Computed values

Q: What does rev-vdW-DF2 give for ScPtCu [I4mm]?
A: The density of states within about 0.2 eV of the Fermi level is 0.532 states/eV per atom and the mean Fermi velocity is 4.235 10⁵ m/s.

Q: What does TM give for Ac4AsPH4Br2 [C2/m]?
A: The energy of mixing from Ac2PH2Br and Ac2AsH2Br in the P-3m1 structure is 1.385 meV/atom.

Task: estimate the r²SCAN result for AgCuAl2O4 [P-6m2] (+1% biaxial strain in the (0001) plane).
Answer: strain normal to the (0001) plane -0.286 %

Task: estimate the r²SCAN result for K₂GaCoO₄ [#6] (using the K₂AuCoO₄ cell parameters).
Answer: theoretical band gap 1.67 eV

Q: What does r²SCAN give for In5PAsSb3 [Imm2]?
A: The lowest optical phonon at the zone centre (negative if imaginary) is 35.91 cm⁻¹, the mean lattice thermal conductivity at 300 K is 9.374 W/(m K) and the mean lattice thermal conductivity at 300 K with a single isotope of each element is 9.404 W/(m K).

Q: What does TM give for Be₃ZnS₂Se₂ [#160]?
A: The formation energy is -0.83 eV/atom.

Task: estimate the PET-OMAD-S (machine-learned potential) result for SnCoGe [#216].
Answer: bulk modulus 115 GPa

Task: estimate the r²SCAN+D3(BJ) result for Zr₃TiSe₂Te₆ [#10] ((001) plane strained biaxially by +2%) (remark: without LO-TO splitting).
Answer: highest zone-center phonon frequency 238 cm-1